{"compound": "interstitial H in amorphous InGaZnO4 (cooled at 270 K/ps)", "system": "charge -1, with H bonded to Ga at 1.67 Å, Zn at 1.82 Å, and 2.44 Å from the nearest O", "method": "r2SCAN", "remark": "a learned potential made the glass; this method's wavenumbers just missed their lab check", "wavenumber of the stiffest harmonic H mode [cm-1]": 1597, "Bader charge of H [e]": -0.47}